Calculations on Cu2 S5 Sr2 U1 (space group C2/m) with DFT-PBEsol yield a distance from uranium to the closest atom in its first coordination shell of 2.645 Å and a maximum distance from U to its first-shell neighbors of 2.708 Å.